Calculated properties

disodium chromate(010) slab (space group Cmcm), terminated by half a plane of O, with Na beneath | r²SCAN | surface energy 0.3 J/m²
LiSr2Si3(011) slab (space group Fddd), LiSi-terminated, with 2 Sr beneath | r²SCAN | surface energy 0.7 J/m²
In3SeS3 (space group I-43m), (110) surface, ending in half a plane of In2Se2S2 over In3SeS3 | r²SCAN | surface energy 0.3 J/m²
La2YMg6(11-20) slab (space group P6/mmm), terminated by Mg (out of 3 Mg), with 2 Mg (out of 3 Mg) and La2Y beneath | r²SCAN | surface energy 0.9 J/m²
barium yttrium oxide(111) slab (space group Fd-3m), terminated by half a plane of Y, with Ba beneath | r²SCAN | surface energy 1.2 J/m²
CuAu-I-type MnPd(100) slab, terminated by half a plane of Mn, with Pd beneath | r²SCAN | surface energy 2.0 J/m²
potassium hexafluorotitanate(IV) (space group P-3m1), (0001) face, K-terminated, with 3 F beneath | r²SCAN | surface energy 0.2 J/m²
Sm9Ga4 (space group I4/m), (100) surface, ending in half a plane of Sm over Sm and SmGa | r²SCAN | surface energy 1.1 J/m²
Bi6SnSe10(0001) slab (space group R-3m), Se-terminated, with Bi, Se, Bi, Se, Se, Bi, Se and Sn beneath | r2SCAN+rVV10 | surface energy 0.1 J/m²
HfRh4Al3(10-11) slab (space group R-3m), terminated by half a plane of Al, with Rh and Al beneath | r²SCAN | surface energy 2.1 J/m²
Ba2LaCu2TaO8(102) slab (space group P4/mmm), terminated by half a plane of LaO, with O beneath | r²SCAN | surface energy 1.2 J/m²
CaPt3P(100) slab (space group P4/nmm), terminated by half a plane of CaPtP, with 2 Pt beneath | r²SCAN | surface energy 1.2 J/m²